Q: What does GGA-PBEsol give for boron atoms randomly occupying silicon lattice sites in cubic cobalt disilicide (CoSi2) in #225 (2.9 defects per 100 lattice sites, i.e. 4% of the Si sublattice)?
A: The density of states at the Fermi level is 0.33 states/(eV atom).

Q: What does PBEsol on rescaled r2SCAN geometries give for a free-standing 1.29 nm thick (100) film of NiAl in Pm-3m (9 atomic layers, both faces Al-terminated, with 6.1 F atoms/nm² adsorbed in an ordered layer on the top face)?
A: The density of states at the Fermi level (per atom of the conductor) is 0.493 states/(eV atom).